DFT results

amorphous In-Zn mixed oxide with a molar In-to-Zn ratio of 1:2, Zn atom (with a share of the trapped electrons; neighbours O at 1.96, 1.99 and 2.00 Å; nearest metal Zn at 2.72 Å; 3.24 Å from the defect) at an O vacancy holding one H (charge -1; as H on metal; the missing O was bonded to 2 In and 2 Zn; nearest metals Zn at 1.9 Å, In at 2.1 Å, In at 2.3 Å, Zn at 2.7 Å and Zn at 3.2 Å) | DFT-r2SCAN (remark: a learned potential made the glass; it may ionize in a larger cell; metals trap two of the electrons, and in HSE06 such forms are almost never as stable as charge +1) | gain of s electrons in the atom's sphere (relative to the same atom without the defect) 0.05
Sn at the Σ7 (321)[-111] symmetric tilt grain boundary in fcc Rh, one solute atom per 0.81 nm² | DFT-r2SCAN (remark: this method missed its lab check) | segregation energy from a substitutional site in bulk Rh (negative if bound) (most stable site) -0.28 eV
gas-phase HfF$_{4}$···SiH(CH$_{3}$)$_{3}$ adduct formed prior to ligand exchange to HfHF$_{3}$ and SiF(CH$_{3}$)$_{3}$, singlet | ωB97X-D3(BJ) | Hf-F distance (bond that the reaction breaks) 1.92 Å | Hf-F Mayer bond order (bond that the reaction breaks) 0.92 | Si-H distance (bond that the reaction breaks) 1.52 Å | Si-H Mayer bond order (bond that the reaction breaks) 0.74 | Hf-H distance (bond that the reaction forms) 2.20 Å | Hf-H Mayer bond order (bond that the reaction forms) 0.18
α-cristobalite SiO2(101) with 4.9 single silanols per nm², reaction O-Si(SiCl3)Cl2* + N2H4 → O-Si(SiCl3)Cl(NHNH2)* + HCl (co-reactant's ligand exchange; following O-H* + Si2Cl6 → O-Si(SiCl3)Cl2* + HCl; the grafted Si is bonded to one O of the surface; SiCl3 = trichlorosilyl), 1.63 nm² cell | r2SCAN+rVV10 (remark: the saddle covers only part of the step; so low a frequency is only rough) | lower bound on the transition state's imaginary frequency 60 cm-1
monoclinic HfO2 (space group P21/c), Lu on Hf's site next to interstitial Cu, in its lowest form at each charge | DD-r2SCAN (remark: not checked against measurements) | transition level above valence band (+1/0) 3.32 eV | pressure coefficient of the transition level's height above the valence band (+1/0) -2 meV/GPa | pressure coefficient of the transition level's depth below the conduction band (+1/0) 10 meV/GPa
free-standing ($\bar{1}$11) slab of monoclinic (P21/c) Hf$_{0.5}$Zr$_{0.5}$O$_{2}$ with 6 cation layers, Hf and Zr in alternate planes, with 2 H2O taken up on each face, doped with 2 Y for Hf and 1 O vacancy per 44 Å² cell, dopants in the second cation layer at the face with the higher vacuum level before doping | PBEsol on r2SCAN+rVV10 geometries (remark: not checked against measurements; sensitive to the arrangement of H) | change on doping in the vacuum-level step (face with the higher vacuum level before doping minus face with the lower vacuum level before doping) -0.14 eV
amorphous mixed oxide of indium, gallium and zinc in the atomic proportions 1:4:1, O atom (bonded to 2 Ga; to 3 Ga without the defect; 1.58 Å from the defect) at interstitial H (charge +1; as a hydroxyl; nearest metals Ga at 2.3 Å, Zn at 2.4 Å, Zn at 2.4 Å, Ga at 2.7 Å and Ga at 3.0 Å) | DFT-r2SCAN (remark: not checked against measurements; a learned potential made the glass; without the cell's charged background, about 0.2 eV higher per unit of positive charge; with the core hole its sign may differ) | initial-state O 1s binding-energy shift (relative to its element's mean in the defect-free film) -0.29 eV | initial-state O 1s binding-energy shift (relative to the same atom without the defect) -0.30 eV
one adsorbed ruthenium atom at a step with a triangular microfacet (B type) on the (111) surface of palladium | r2SCAN+rVV10 (remark: this method missed its lab check on barriers; the adatom is metastable, as it's lower once it enters or rearranges the surface; the slab's magnetism may be an artefact) | hopping barrier on the upper terrace 0.103 eV | hopping barrier along the step's foot 0.570 eV | barrier for descending the step by a hop, from its upper edge 0.641 eV | Ehrlich-Schwoebel barrier by a hop (descent saddle less terrace saddle) 0.787 eV | barrier for descending the step by exchange, from its upper edge 0.006 eV | Ehrlich-Schwoebel barrier by exchange (descent saddle less terrace saddle) 0.151 eV
oxygen vacancy with incorporated nitrogen near the interface between amorphous Hf$_{0.5}$Zr$_{0.5}$O$_{2}$ and the amorphous SiO$_{2}$ beneath it, 1.2 Å into the amorphous Hf0.5Zr0.5O2 from interface 1 | DFT-r2SCAN (remark: one site in one model; the defect moves or rebonds away from this site; includes a wider rearrangement of the stack; an unsure charge correction; the same calculation in HSE06 missed its lab check) | transition level above valence band of amorphous Hf0.5Zr0.5O2 (+4/-1) 1.57 eV
amorphous In-Ga mixed oxide with a molar In-to-Ga ratio of 1:1, In atom (with a share of the trapped electrons; neighbours O at 2.18, 2.20, 2.27 and 2.33 Å; nearest metal Ga at 2.60 Å; 2.45 Å from the defect) at interstitial H (charge -1; as a hydroxyl; nearest metals In at 2.4 Å, Ga at 2.6 Å, In at 2.8 Å, Ga at 3.1 Å and Ga at 3.3 Å) | DFT-r2SCAN (remark: not checked against measurements; a learned potential made the glass; metals trap two of the electrons, and in HSE06 such forms are almost never as stable as charge +1; without the cell's charged background, about 0.2 eV higher per unit of positive charge; with the core hole its sign may differ) | initial-state In 1s binding-energy shift (relative to its element's mean in the defect-free film) 0.36 eV | initial-state In 1s binding-energy shift (relative to the same atom without the defect) 0.43 eV
amorphous mixed oxide of indium, gallium and zinc in the atomic proportions 10:1:1, O atom (bonded to 4 In; 3.80 Å from the defect) at two interstitial H from a split H2 (charge 0; as one H on metal and a hydroxyl; the metals nearest to either H are In at 1.9 Å, In at 2.0 Å, In at 2.5 Å, In at 2.6 Å and In at 2.7 Å) | DFT-r2SCAN (remark: such values missed their lab check; a learned potential made the glass) | quadrupole coupling C_Q of ¹⁷O -2.03 MHz | field-gradient asymmetry η 0.30
CHC(O)CCHCO(a) → CHCC(CH)O(a) + CO(a) on the iridium (100) surface | r2SCAN+rVV10//rev-vdW-DF2 (remark: the same calculation in rev-vdW-DF2 missed its lab check) | activation barrier from the adsorbed reactant 0.22 eV
Ga vacancy with added 2 H near the interface of Si3N4 on the polar faces of Al0.25Ga0.75N, 3.2 Å into the Al0.25Ga0.75N from interface 1, the metal face, (0001), of Al0.25Ga0.75N against Si3N4 | DFT-HSE06 (remark: one site in one model) | net spin moment (charge state -1) 0.00 μB
AlSb (space group F-43m) doped with 5.4×10²⁰ cm⁻³ C occupying 3.12% of the Al sublattice, periodic array of neutral dopants, at the undoped r2SCAN+rVV10 lattice, no spin-orbit coupling | HSE06 on r2SCAN geometries (remark: not checked against measurements) | energy of the conduction valley at L relative to the band edge (undoped host) 0.191 eV | change on doping in the energy of the conduction valley at L relative to the band edge 0.020 eV | energy of the conduction valley at Γ relative to the band edge (undoped host) 0.527 eV | change on doping in the energy of the conduction valley at Γ relative to the band edge -0.003 eV
diamond cubic Si (space group Fd-3m), Pt on Si's site next to Zn on Si's site, charge -1, spin 1/2, about Cs symmetry, nucleus: Si with 1 Pt at 2.34 Å and 3 Si at 2.35 to 2.36 Å, 2.34 Å from the atom with the most spin | DD-PBE0 on HSE06 geometries (remark: sensitive to the k-mesh; rough, as it's sensitive to the k-mesh; the isotropic part lacks core polarization) | isotropic ²⁹Si hyperfine coupling a -74.0 MHz | axial ²⁹Si hyperfine coupling b (A∥ = a + 2b) -19.7 MHz
V$_{2}$AlC (space group #194), MAX-phase structure, in tension along [0001], other stresses relaxed | DFT-r2SCAN | transverse strain (along [2-1-10], at 15% tensile strain) -1.9 % | transverse strain (along [2-1-10], at 17.5% tensile strain) -2.0 % | transverse strain (along [2-1-10], at 20% tensile strain) -2.1 % | transverse strain (along [2-1-10], at 22.5% tensile strain) -2.1 % | transverse strain (along [2-1-10], at 25% tensile strain) -2.1 %